Crystal	Space group	System	Theory	Remark	Result	expt.
PdPbBi	I4mm	-	rVV10	-	density of states at the Fermi level 0.415 states/eV per atom; ⟨v$_{F}$⟩ 8.711 10⁵ m/s	-
ScAs	Fm$\bar{3}$m	on the lattice of ScP	DFT (PBE)	-	density of states at the Fermi level 0.130 states/eV per atom; G$_{Hill}$ 64.14 GPa; Hill Young's modulus E$_{H}$ 163.9 GPa; elastic stiffness c11 284.7 GPa; elastic stiffness c12 41.84 GPa; elastic stiffness c44 40.61 GPa	-
fluorite-type NiSi$_{2}$	-	-	DFT (PBEsol)	-	density of states at the Fermi level 0.294 states/eV per atom; ⟨v$_{F}$⟩ 6.642 10⁵ m/s; G$_{Hill}$ 52.79 GPa; Hill Young's modulus E$_{H}$ 142.7 GPa; elastic stiffness c11 200.5 GPa; elastic stiffness c12 139.7 GPa	-
SiC	P3m1	-	r2SCAN meta-GGA	-	density of states at the Fermi level 0.211 states/eV per atom	-
ZrWC2	P4/mmm	-	DFT-LDA	-	density of states at the Fermi level 0.355 states/eV per atom; ⟨v$_{F}$⟩ 7.550 10⁵ m/s	-
Bi$_{2}$RuFeO$_{6}$	R3	+3% biaxial strain in the (0001) plane	DFT (PBE)	-	density of states at the Fermi level 0.548 states/eV per atom; DOS spin polarization near E$_{F}$ 45.85 %; largest on-site spin moment 3.456 μB	-
PdPtGe$_{2}$	P4mm	-	r2SCAN meta-GGA	-	density of states at the Fermi level 0.149 states/eV per atom	-
Bi2TiAlO6	P4/mmm	-	DFT (PBE)	-	density of states at the Fermi level 0.308 states/eV per atom	-
ReSSe	R3m	-	PBE+D3(BJ)	-	density of states at the Fermi level 0.705 states/eV per atom; ⟨v$_{F}$⟩ 3.717 10⁵ m/s	-
GaSbP$_{2}$	P$\bar{4}$m2	at 1.5 GPa	DFT (PBE)	-	density of states at the Fermi level 0.451 states/eV per atom; ⟨v$_{F}$⟩ 5.382 10⁵ m/s	-
Pd	Fm$\bar{3}$m	-	DFT-LDA	-	density of states at the Fermi level 2.428 states/eV per atom; ⟨v$_{F}$⟩ 2.689 10⁵ m/s	-
CuAsH4	Cmmm	on the lattice of CuSbH4	DFT-LDA	-	density of states at the Fermi level 0.135 states/eV per atom	-
VWO$_{5}$	I4mm	-	DFT (PBE)	-	density of states at the Fermi level 0.327 states/eV per atom; DOS spin polarization near E$_{F}$ 7.27 %	-
NiCuAl	P3m1	+2.4% biaxial strain in the (10-10) plane	DFT (PBEsol)	-	density of states at the Fermi level 0.516 states/eV per atom; ⟨v$_{F}$⟩ 5.124 10⁵ m/s; energy difference ΔE with respect to the unstrained lattice 10.04 meV per atom; average in-plane normal stress (+ tensile, − compressive) 5.380 GPa	-
TaNbC	P3m1	-1.5% biaxial strain in the (11-20) plane	DFT (PBEsol)	-	density of states at the Fermi level 0.285 states/eV per atom; energy difference ΔE with respect to the unstrained lattice 10.88 meV per atom; average in-plane normal stress (+ tensile, − compressive) -8.146 GPa	-
L12 FeNi$_{3}$	-	+1.5% uniaxial strain along [001], other dimensions held	optB88-vdW	-	density of states at the Fermi level 0.804 states/eV per atom; DOS spin polarization near E$_{F}$ -62.81 %; largest on-site spin moment 2.855 μB; energy difference ΔE with respect to the unstrained lattice 2.192 meV per atom; uniaxial stress (tension positive) 4.054 GPa	unstrained FeNi3 (Cu3Au type (L1_2), Pm-3m): ordered moment = 2.97 μB (for Fe, 298 K, neutron diffraction and magnetization)
Ti$_{2}$Se$_{3}$Te	P3m1	+1% biaxial strain in the (0001) plane, other dimensions held	PBE+D3(BJ)	-	density of states at the Fermi level 0.491 states/eV per atom; energy difference ΔE with respect to the unstrained lattice 1.494 meV per atom; average in-plane normal stress (+ tensile, − compressive) 1.246 GPa	-
YAl$_{2}$Si$_{2}$	P$\bar{3}$m1	at 6 GPa	DFT (PBE)	-	density of states at the Fermi level 0.319 states/eV per atom	-
rocksalt ScP	-	-	r2SCAN+SOC	-	density of states at the Fermi level 0.107 states/eV per atom	-
Ta$_{2}$MoHg	Fm$\bar{3}$m	-	DFT-LDA	doubtful	density of states at the Fermi level 0.278 states/eV per atom	-
Nb$_{3}$Si	Pm$\bar{3}$n	on the lattice of Mo3Si	DFT (PBE)	-	density of states at the Fermi level 1.121 states/eV per atom; G$_{Hill}$ 129.3 GPa; Hill Young's modulus E$_{H}$ 338.2 GPa; elastic stiffness c11 528.5 GPa; elastic stiffness c12 175.8 GPa; elastic stiffness c44 104.8 GPa	-
NbMoSe$_{3}$S	P3m1	-1.5% biaxial strain in the (0001) plane	DFT-LDA	-	density of states at the Fermi level 0.508 states/eV per atom	-
Sn$_{4}$CuAu$_{3}$	P$\bar{3}$m1	-	rSCAN	-	density of states at the Fermi level 0.324 states/eV per atom	-
GaN	P$\bar{6}$m2	-	DFT (PBE)	-	density of states at the Fermi level 0.277 states/eV per atom; ⟨v$_{F}$⟩ 4.961 10⁵ m/s; energy relative to wurtzite 946.9 meV per atom	-